DFT results

DFT-r2SCAN run on Ti4BN3 (Pm-3m) finished: density = 5.140 g/cm³, mean distance to the nearest neighbour = 2.145 Å, lattice constant a = 4.289 Å, mean distance from the Ti site to its 6 nearest neighbours = 2.145 Å
DFT-PBEsol run on Mg3Hf4Zr2N3 (magnesium hafnium zirconium nitride) (#2) finished: density = 8.180 g/cm³, mean distance to the nearest neighbour = 2.457 Å, lattice constant a = 5.570 Å, lattice constant b = 5.573 Å, lattice constant c = 7.863 Å, mean distance from Zr to its 3 nearest neighbours = 2.257 Å